| Compound | Space group | Case | measured | Theory | Remark | Result |
|---|---|---|---|---|---|---|
| Al1 Ga2 Pt2 Sc1 | P-3m1 | - | - | PET-MAD-S 1.6 (machine-learned potential) | - | ΔE_f -0.88 eV per atom |
| Al4 Co1 Ir1 Pt2 | Cmmm | - | - | WC | - | electronic density of states near the Fermi level (within about 0.2 eV) 0.293 states/eV per atom |
| MgZn3S2Se2 | Pmm2 | on the lattice of CdZn3S2Se2 | - | DFT (r2SCAN) | - | modulus of rigidity (Hill average) 28.07 GPa; aggregate Young's modulus Y (VRH) 72.77 GPa; Poisson's ratio (Hill) 0.296; longitudinal wave velocity of the polycrystalline aggregate 4.872 km s⁻¹; v_t (polycrystal) 2.621 km s⁻¹ |
| ordered Mg0.25Hg0.5Zn0.25Te | P-4m2 | - | - | DFT-PBEsol | - | computed E_g (direct) 0.334 eV |
| Ge2 Pu1 | P6/mmm | - | - | DFT (r2SCAN) | not the ground state; doubtful: the cell isn't fully relaxed | longitudinal wave velocity of the polycrystalline aggregate 2.529 km s⁻¹; v_t (polycrystal) 0.820 km s⁻¹; Debye temperature from elastic wave velocities 100.3 K |
| Al3 Np1 | Pm-3m | +1.5% uniaxial strain along [110] | unstrained Al3 Np1 (Pm-3m): density = 6.817 g/cm³ (X-ray density) | DFT-PBEsol | not the ground state | calculated density 7.006 g cm⁻³; mean NN distance 2.978 Å; minimum first-shell distance around Al 2.978 Å; largest Al–ligand distance in the first coordination shell 3.023 Å; mean transverse strain ε_trans -0.327 % |
| Ba5As2OSe | P4/mmm | on the lattice of Ba5Sb2OSe | - | MACE-MPA-0 (machine-learned potential) | - | bulk modulus B_0 25 GPa |
| LaMnNP | P4/nmm | +1.5% biaxial strain in the (001) plane | - | MACE-MPA-0 (machine-learned potential) | - | volume per atom 14.8 Å³/atom |
| Co1 Nb3 Ni2 Si3 | P3m1 | on the lattice of Hf3CoNi2Si3 | - | LAK | - | computed electronic band gap 0.00 eV |
| Br1 Cl2 Rb3 | P-3m1 | - | - | PET-OMAD-S+D3(BJ) (machine-learned potential) | - | c44 15.64 GPa; Poisson's ratio (Hill) 0.297; longitudinal wave velocity of the polycrystalline aggregate 3.013 km s⁻¹; v_t (polycrystal) 1.618 km s⁻¹; Debye temperature from elastic wave velocities 165.1 K |
| GeBi2Te4 | R-3m | - | band gap = 0.18 eV | hybrid DFT (HSE06) | - | computed E_g (direct) 1.073 eV; hole eff. mass (directional harmonic avg.) 0.177 mₑ |
| ordered Hf0.5Zr0.5S1.5Te0.5 | P3m1 | - | - | rev-vdW-DF2 | - | electronic density of states near the Fermi level (within about 0.2 eV) 0.270 states/eV per atom |
| Mn1 O4 | P2/m | spins ferromagnetic | - | TM | doubtful: it includes the strain energy of another functional's geometry | ΔE_f -0.81 eV per atom |
| BaCaPb | P4/nmm | - | - | HISS | - | Debye temperature from elastic wave velocities 173.6 K |
| CuS (copper(II) sulfide) | F-43m | - | CuS (hexagonal, P63/mmc): formation enthalpy = -53 kJ/mol | hybrid DFT (HSE06) | doubtful: it includes the strain energy of another functional's geometry | ΔE_f -0.08 eV per atom |
| Cl1 Er1 La2 O4 | P4/mmm | - | - | HSE12s | not the ground state; doubtful | computed electronic band gap 3.90 eV |
| Al1 Cd2 Cu1 Te4 | I-42m | - | - | DFT (r2SCAN) | - | hole eff. mass (directional harmonic avg.) 0.280 mₑ; modulus of rigidity (Hill average) 18.82 GPa; aggregate Young's modulus Y (VRH) 49.79 GPa; c11 62.08 GPa; c12 37.94 GPa |
| Pb5CdSe6 | C2/m | - | - | DFT (LDA) | doubtful: it includes the strain energy of another functional's geometry | ΔE_f -0.48 eV per atom |
| Ca1 O2 Sn1 | Pmmn | - | - | rev-vdW-DF2 | - | lowest zone-center optical phonon frequency (negative if imaginary) 34.51 cm-1; E_onset (α = 10 μm⁻¹) 0.876 eV; reflectance at 589 nm 13.49 %; optical constant n at 589 nm 2.135; k (589 nm) 0.209; optical constant n at 193 nm 1.620 |
| FeAsO4 (ferric arsenate) | C2 | - | - | PBEsol+DMFT | - | largest lasting magnetic moment of any d shell in the paramagnetic regime 4.676 μB; instantaneous d-shell moment (maximum over sites) 4.706 μB |
| Ta3Co5 | Cmmm | -2.4% uniaxial strain along [010] | - | EAM (force field) | doubtful: it relaxed to a cell whose proportions differ from the given one's by over 8% | strain energy 2.154 meV atom⁻¹; uniaxial tensile stress (negative in compression) -2.182 GPa |
| Al2TeSe | Ima2 | - | - | TM | - | electronic density of states near the Fermi level (within about 0.4 eV) 0.090 states/eV per atom |
| C6H14O5 | C2 | at 3 GPa | - | HLE16 | - | hole eff. mass (directional harmonic avg.) 2.828 mₑ |
| ordered ReSi0.5Ge0.5 | P21 | - | - | SevenNet-0 (machine-learned potential) | - | lowest zone-center optical phonon frequency (negative if imaginary) 56.64 cm-1 |
| Ba1 O1 Se2 | P-421m | - | - | MACE-MPA-0 (machine-learned potential) | - | ΔE_f -1.06 eV per atom |
| Ca1 Hf2 K1 O6 | Cmmm | - | - | DFT-PBEsol | - | electronic density of states near the Fermi level (within about 0.2 eV) 0.723 states/eV per atom |
| Au5Ni4 | C2/m | - | - | PET-OMat-S (machine-learned potential) | - | modulus of rigidity (Hill average) 30.64 GPa; aggregate Young's modulus Y (VRH) 86.36 GPa; Poisson's ratio (Hill) 0.409; longitudinal wave velocity of the polycrystalline aggregate 3.617 km s⁻¹; v_t (polycrystal) 1.418 km s⁻¹; Debye temperature from elastic wave velocities 195.0 K |
| Al3 La1 Ni4 | R-3m | - | - | DFT (r2SCAN) | - | volume per atom 15.0 Å³/atom |
| Ag1 Au1 K2 S2 | P-6m2 | P-6m2 order with 50% unlike pairs | - | DFT (r2SCAN) | - | relative energy vs. the P-6m2 ordering with 0% heteroatomic pairs 3.495 meV atom⁻¹ |
| Ag4SiGeS6 | P1 | - | - | DFT-PBEsol | - | volume per atom 21.0 Å³/atom |
| Cu3 Mo4 O12 Y1 | Im-3 | - | - | optB88-vdW | doubtful: it includes the strain energy of another functional's geometry | ΔE_f -1.97 eV per atom |
| C8H2Cl4O4 | C2/m | on the lattice of C8H2Br4O4 | - | HSEsol | - | computed electronic band gap 4.55 eV |